First-principles data

1. K2PdS2 in Cmc2_1, orthorhombic: DFT-PBEsol (remark: without LO-TO splitting) top zone-centre optical mode 327 cm⁻¹
2. Al5CoRu5Ta in I-4m2, tetragonal: PET-OMat-S (machine-learned potential) (remark: without LO-TO splitting) top zone-centre optical mode 357 cm⁻¹
3. Co2Ag3Al3 in P4/mmm: PET-OMat-S (machine-learned potential) (remark: without LO-TO splitting) top zone-centre optical mode 305 cm⁻¹
4. Ag2GeMgS2Se2 in Fmm2, orthorhombic: DFT-PBEsol (remark: without LO-TO splitting) top zone-centre optical mode 341 cm⁻¹